RaGdCuS<sub>3</sub> in Cmcm | r2SCAN | magnitude of the Gd spin magnetic moment with spin-orbit coupling 6.92 μB
Hf<sub>3</sub>RhIr<sub>2</sub>Al<sub>3</sub> in P-62m | r2SCAN | L* (CIELAB colour) 76 | CIELAB a* 1 | b* -6 | colour coordinate C* (CIELAB) 6
C<sub>14</sub>H<sub>12</sub>F<sub>2</sub>O<sub>8</sub>Zn in C2/c | r2SCAN+rVV10 | average partial charge on zinc by Bader partitioning 1.41 e | average partial charge on hydrogen by Bader partitioning 0.38 e | average partial charge on carbon by Bader partitioning 0.39 e | average partial charge on oxygen by Bader partitioning -1.25 e | average partial charge on fluorine by Bader partitioning -0.70 e
Ba<sub>4</sub>SiTeI<sub>2</sub> in P2/m | r2SCAN+rVV10 | V<sub>zz</sub> at the Si nucleus 1.04 ×10²¹ V/m² | EFG asymmetry (Si) 0.05 | V<sub>zz</sub> at the Te nucleus 3.93 ×10²¹ V/m² | EFG asymmetry (Te) 0.79
SrMoF7 in P21 | HSE06 | max. abs. magnetic moment per Mo atom (within atomic spheres) 0.55 μB
PdPt<sub>15</sub>Cu<sub>4</sub> in P4/mmm | r2SCAN | average partial charge on palladium by Bader partitioning 0.18 e | average partial charge on platinum by Bader partitioning -0.15 e | average partial charge on copper by Bader partitioning 0.51 e
Li<sub>5</sub>V(PO<sub>4</sub>)<sub>2</sub>F<sub>2</sub> in P2<sub>1</sub>/c | HSE06 | calculated band-gap energy 3.61 eV
ordered In<sub>0.5</sub>Al<sub>0.5</sub>Cl<sub>2</sub> in Pnma | r2SCAN+rVV10 | mean In Bader volume 32.1 Å3 | mean Al Bader volume 4.5 Å3 | mean Cl Bader volume 33.1 Å3
Sr<sub>2</sub>BiI in R-3m | r2SCAN+rVV10 | effective mass of holes in the a–b plane 1.2 m₀ | hole effective mass along [001] 1.9 m₀
C<sub>16</sub>H<sub>19</sub>BrO<sub>2</sub>S in P-1 | r2SCAN+rVV10 | E<sub>hull</sub> 163 meV atom⁻¹ | E<sub>coh</sub> per atom 4.71 eV per atom | mass density 1.61 g/cm^3
Cu<sub>2</sub>PtSi in Immm | r2SCAN | reflectance (λ = 450 nm) 55 % | reflectance (λ = 550 nm) 57 % | reflectance (λ = 633 nm) 59 % | reflectance (λ = 650 nm) 59 %
YNi2Sn in Pmma | r2SCAN | Fermi-level DOS including spin-orbit effects 0.59 per eV per atom
MnPt<sub>3</sub> in I4/mmm | r2SCAN with spin–orbit coupling | magnetocrystalline anisotropy energy per unit volume 5.98 MJ/m³ | MAE 2.2 meV per magnetic atom
CsNpSiS<sub>4</sub> in P-1 | r2SCAN+rVV10 | magnitude of the Np spin magnetic moment with spin-orbit coupling 3.56 μB
Rb<sub>2</sub>CuPS<sub>4</sub> in Fddd | r2SCAN+rVV10 | VB1–VB2 splitting 0.07 eV
Li<sub>4</sub>Fe<sub>3</sub>V<sub>3</sub>Sb<sub>2</sub>O<sub>16</sub> in P1 | r2SCAN+U | calculated direct band gap 0.93 eV | calculated E<sub>g</sub> (with SOC) 0.77 eV